Calculated properties

crystal & system & theory & remark & out-of-plane IR intensity per cell [km/mol] \\
\hline
OH-terminated amorphous SiO$_{2}$ (4.1 OH nm⁻²) & band of the wag of CH2 bonded to two C (mixed with the wag of CH2 bonded to C and N; 2 modes per cell) at the reacting site after the step O-H* + SiMe3(NC4H8) → O-SiMe2(NC4H8)* + CH4, lateral cell size 1.5 nm² & rev-vdW-DF2 & not checked against measurements; one small patch, and a learned potential made the glass; the product may have lower forms & 1.3 \\
bare buckled-dimer Ge(100)-p(2×2) surface & band of the Mo-O stretch of O bonded to Ge and Mo (one mode per cell) at the reacting site after the step MoO2Cl2 → MoO2Cl* + Cl*, lateral cell size 1.3 nm² & DFT-PBEsol & not checked against measurements; the product may have lower forms & 0.2 \\
bare Mo(110) & band of the bend of CH bonded to two C and Mo (mixed with the in-plane vibration of H bonded to three Mo; the 2nd highest in wavenumber of 3 such; one mode per cell) at the reacting site after the step C5H5* → C5H4* + H* (earlier: Cp is adsorbed alone), 1.1 nm² cell & r2SCAN+rVV10 & not checked against measurements; the product may have lower forms & 0.0 \\
OH-terminated amorphous InGaZnO$_{4}$ (6.9 OH nm⁻²) & band of the bend of OH bonded to Ga and In (the lower in wavenumber of 2 such; one mode per cell) at the reacting site before the step O-GaMe2* + H2O → O-GaMe(OH)* + CH4 (earlier: GaMe3 binds at O-H and loses Me as CH4), lateral cell size 1.2 nm² & rev-vdW-DF2 & not checked against measurements; one small patch, and a learned potential made the glass & 0.8 \\